- silicon (Si), interstitial scandium atom, charge +1, spin 1, about C3v symmetry, nucleus: Si with 4 Si at 2.35 to 2.36 Å, 5.97 Å from the atom with the most spin, mean of 3 alike: r²SCAN on HSE06 geometries (remark: the ground state is unsure) net spin on the atom (in its Voronoi cell) 0.007 electrons